DFT results

crystal & symmetry & theory & density of electronic states at εF [per eV per atom] \\
\hline
PrRhIn & #189 & r²SCAN & 0.73 \\
LaAg6Si2 & #123 & r²SCAN & 0.33 \\
SrN2 & I4/mmm & r²SCAN & 0.038 \\
Pd8ZnSi2 & #12 & r²SCAN & 0.37 \\
Sc3Mg4Au4 & Immm & r²SCAN & 0.51 \\
Ti6Ge2Sb & #189 & r²SCAN & 0.45 \\
Ti2AlSb3 & #115 & r²SCAN & 0.43 \\
TiPdZn2 & #216 & r²SCAN & 0.47 \\
Yb3Ni13B2 & #191 & r²SCAN & 1.25 \\
Ba2Ga5Ge3 & #72 & r²SCAN & 0.28 \\
Sc5NbN6 & #12 & r²SCAN & 0.22 \\
Ru2Ga & I4/mmm & r²SCAN & 0.65 \\
CaLa2InC & #123 & r²SCAN & 1.02 \\
RbNaN4 & I41/amd & r²SCAN & 0.34 \\
Sr6RhPd & #38 & r²SCAN+rVV10 & 0.57 \\
CoRhSe4 & #14 & r²SCAN & 0.24 \\
SrPt4In & #216 & r²SCAN & 0.32 \\
Sc2TiPd5 & #55 & r²SCAN & 0.65 \\
CaAgSi2 & #62 & r²SCAN & 0.28 \\
Na2AcOsO6 & #14 & r²SCAN & 0.32 \\
Sc12Ni6Ga & #204 & r²SCAN & 0.88 \\
La2PdCuAs2O2 & #115 & r²SCAN & 0.36 \\
MnGa & I41/amd & r²SCAN & 0.30 \\
Hf8C5N3 & #166 & r²SCAN & 0.20 \\
La2Pd3InSn4 & #115 & r²SCAN & 0.36 \\
YCu2Al2 & I4/mmm & r²SCAN & 0.45 \\
Ni9Sn2S2 & #119 & r²SCAN & 0.53 \\
Y6Sc2Zn & #136 & r²SCAN & 1.16 \\
Ce3NiPt2InSn2 & #38 & r²SCAN & 0.81 \\
CaRuSb2 & #129 & r²SCAN & 0.43 \\
MnAl2Si & #194 & r²SCAN & 0.30 \\
Fe3SnGe & #166 & r²SCAN & 0.62 \\